We ran r²SCAN+rVV10 on W(CO)6 on bare tetragonal rutile SnO2(110) (not dissociated, surface concentration 0.78E14 cm-2) (remark: not checked against measurements; depends on the slab's thickness) and found that its adsorption energy (negative if bound) is -1.16 eV. We ran DD-PBE0 on HSE06 geometries on C on N's site next to a vacancy of N in BN (F-43m) (charge +1, spin 1/2, about Cs symmetry, nucleus: C with 4 B at 1.49 to 1.62 Å, part of the defect, 4.1 Å from the atom with the most spin) and found that its isotropic ¹³C hyperfine coupling a is 0.64 MHz, its axial ¹³C hyperfine coupling b (A∥ = a + 2b) is 4.51 MHz and its net spin on the atom (in its Voronoi cell) is 0.030 electrons. We ran DFT-r2SCAN on an ordered alloy formed by replacing 1 out of every 16 W atoms with Pt in wolfram (W) (Im-3m) (W15Pt (Pm-3m), neutral cell, [100] uniaxial tension with lateral and shear stresses relaxed) and found that its distance between the W-W neighbours that the load stretches most (at 12.5% tensile strain) is 3.670 Å, its distance between the W-W neighbours that the load stretches most (at 15% tensile strain) is 3.750 Å, its distance between the W-W neighbours that the load stretches most (at 16.2% tensile strain) is 3.787 Å and its distance between the W-W neighbours that the load stretches most (at 17.5% tensile strain) is 3.790 Å. We ran DFT-HSE06 on the Tc(Ti) defect in rutile (titanium(IV) oxide) (charge +2, spin 1/2, about C2 symmetry, nucleus: O with 1 Tc at 1.74 Å and 2 Ti at 2.20 Å, 1.74 Å from the atom with the most spin) and found that its net p spin on the atom (in its PAW sphere) is -0.036 electrons.